## (0 1 0) CsLiCdO2 surface in P-1, d_slab = 5.6 Å
HSE06 results
CBM depth below vacuum: 1.67 eV